DFT results

[DFT (r2SCAN)] CuCNSe (space group R3m): bulk modulus = 45 GPa
[Stillinger-Weber (force field)] Hg6S2SeTe3 (space group P3m1): shear modulus (Hill average) = 16.22 GPa, Young's modulus (Hill average) = 43.86 GPa, elastic constant C11 = 70.81 GPa, elastic constant C12 = 38.36 GPa, elastic constant C13 = 36.75 GPa, elastic constant C33 = 79.06 GPa
[vdW-DF-C09] cubic Cs2AgRhCl6 (space group Fm-3m): calculated band gap = 0.48 eV
[HISS] rhombohedral B5P2As2Sb (space group R3m): calculated band gap = 1.20 eV
[MACE-MPA-0 (machine-learned potential)] trigonal ordered Sn0.5Ge0.5 (space group P-3m1), at 1 GPa: volume = 29.0 Å³ per atom
[PET-OMAD-S (machine-learned potential)] orthorhombic TiSi3O8 (space group Cmmm) (remark: without LO-TO splitting): top optical phonon = 887 cm⁻¹
[PET-MAD-S 1.6 (machine-learned potential)] tetragonal Au2PtIn (space group I4/mmm): energy of formation = -0.23 eV per atom
[r2SCAN+D3(BJ)] trigonal Sc2H2FBr3 (space group P3m1): energy of formation = -1.93 eV per atom